Simulation summary

When InCu2Y (space group P63/mmc) is calculated with DFT-r2SCAN, the crystallographic density D_x is 7.40 g/cm^3, the decomposition energy (negative if stable) is 40 meV per atom, the E_coh is 3.94 eV/atom and the density of states at the Fermi level is 0.58 per eV per atom.

We ran r²SCAN+rVV10 on USb2O6 (space group C2/m) and found that its crystallographic density D_x is 7.26 g/cm^3, its decomposition energy (negative if stable) is 7 meV per atom and its E_coh is 5.47 eV/atom.

We ran r²SCAN+rVV10 on PbTi2C MAX phase and found that its crystallographic density D_x is 8.48 g/cm^3, its decomposition energy (negative if stable) is -37 meV per atom, its E_coh is 5.87 eV/atom and its density of states at the Fermi level is 0.50 per eV per atom. Experiment gives it a density of 8.55 g/cm³ (theoretical density from lattice parameters).

We ran r²SCAN+rVV10 on Re2CaSi2 (space group I4/mmm) and found that its crystallographic density D_x is 9.09 g/cm^3, its E_coh is 5.89 eV/atom and its density of states at the Fermi level is 0.56 per eV per atom.

When PbCsSb (space group Imm2) is calculated with DFT-r2SCAN, the crystallographic density D_x is 5.91 g/cm^3, the decomposition energy (negative if stable) is 19 meV per atom and the E_coh is 2.47 eV/atom.

We ran DFT-r2SCAN on Lu2TcAg (space group P4/mmm) and found that its crystallographic density D_x is 11.31 g/cm^3, its decomposition energy (negative if stable) is 26 meV per atom, its E_coh is 4.69 eV/atom and its density of states at the Fermi level is 0.65 per eV per atom.

We ran r²SCAN+rVV10 on HgRb2Se2 (space group Pbam) and found that its crystallographic density D_x is 4.97 g/cm^3, its decomposition energy (negative if stable) is -34 meV per atom and its E_coh is 2.57 eV/atom.

When Zn2BF4As (space group P212121) is calculated with DFT-r2SCAN, the crystallographic density D_x is 3.81 g/cm^3, the decomposition energy (negative if stable) is -29 meV per atom and the E_coh is 4.04 eV/atom.

When MgLiBN2 (space group I-4m2) is calculated with DFT-r2SCAN, the crystallographic density D_x is 1.85 g/cm^3, the decomposition energy (negative if stable) is -17 meV per atom and the E_coh is 4.89 eV/atom. In the lab, MgLiBN2 (tetragonal) shows a density of 1.81 g/cm³ (X-ray density).

When Na2BeSiSe4 (space group I-42m) is calculated with DFT-r2SCAN, the crystallographic density D_x is 3.86 g/cm^3 and the E_coh is 3.54 eV/atom.

We ran DFT-r2SCAN on Ti2CN (space group C2/m) and found that its crystallographic density D_x is 5.14 g/cm^3, its decomposition energy (negative if stable) is 7 meV per atom and its density of states at the Fermi level is 0.32 per eV per atom.

We ran DFT-r2SCAN on Tc3Ti (space group P4/mmm) and found that its crystallographic density D_x is 9.78 g/cm^3, its E_coh is 6.14 eV/atom and its density of states at the Fermi level is 0.677 per eV per atom.

When LiY2TcH6 (space group Fm-3m) is calculated with DFT-r2SCAN, the crystallographic density D_x is 4.93 g/cm^3, the E_coh is 3.48 eV/atom and the density of states at the Fermi level is 0.256 per eV per atom.

When Zn2CsCl5 (space group P31m) is calculated with r²SCAN+rVV10, the crystallographic density D_x is 3.38 g/cm^3, the decomposition energy (negative if stable) is -7 meV per atom and the E_coh is 3.04 eV/atom.

When Al3CuMg3Si2 (space group P-62m) is calculated with DFT-r2SCAN, the crystallographic density D_x is 3.01 g/cm^3, the decomposition energy (negative if stable) is 37 meV per atom, the E_coh is 3.37 eV/atom and the density of states at the Fermi level is 0.29 per eV per atom.

We ran DFT-r2SCAN on PbIn4Ba6 (space group P4/mmm) and found that its crystallographic density D_x is 5.33 g/cm^3, its decomposition energy (negative if stable) is 83 meV per atom, its E_coh is 2.78 eV/atom and its density of states at the Fermi level is 0.70 per eV per atom.

When Al2Ga2La (space group I4/mmm) is calculated with DFT-r2SCAN, the crystallographic density D_x is 5.44 g/cm^3, the decomposition energy (negative if stable) is -17 meV per atom, the E_coh is 3.91 eV/atom and the density of states at the Fermi level is 0.45 per eV per atom.

We ran rev-vdW-DF2 on PtI4 (space group Cmmm) and found that its crystallographic density D_x is 7.01 g/cm^3, its decomposition energy (negative if stable) is 39 meV per atom and its density of states at the Fermi level is 0.44 per eV per atom. When PtI4 (I41/a) is measured, the density is 6.064 g/cm³.

We ran r²SCAN+rVV10 on In5Ti2 (space group P4/mbm) and found that its crystallographic density D_x is 7.47 g/cm^3, its decomposition energy (negative if stable) is -96 meV per atom, its E_coh is 3.56 eV/atom and its density of states at the Fermi level is 0.38 per eV per atom.

We ran vdW-DF3-opt2 on PbGe2S3 (space group Ama2) and found that its crystallographic density D_x is 5.45 g/cm^3 and its decomposition energy (negative if stable) is 39 meV per atom.

When Mg2RhSb (space group Fm-3m) is calculated with DFT-r2SCAN, the crystallographic density D_x is 6.21 g/cm^3, the decomposition energy (negative if stable) is 342 meV per atom, the E_coh is 3.08 eV/atom and the density of states at the Fermi level is 0.36 per eV per atom.

When cubic CdTlF3 is calculated with DFT-r2SCAN, the crystallographic density D_x is 7.24 g/cm^3, the decomposition energy (negative if stable) is 8 meV per atom and the E_coh is 3.41 eV/atom. In the lab, it shows a density of 7.309 g/cm³ (perovskite (cubic), 298 K, X-ray).

We ran DFT-r2SCAN on CsRbSeO4 (space group P-3m1) and found that its crystallographic density D_x is 4.13 g/cm^3, its decomposition energy (negative if stable) is 20 meV per atom and its E_coh is 3.72 eV/atom.

We ran r²SCAN+rVV10 on Li4PCl (space group I41/a) and found that its crystallographic density D_x is 1.49 g/cm^3 and its E_coh is 3.06 eV/atom.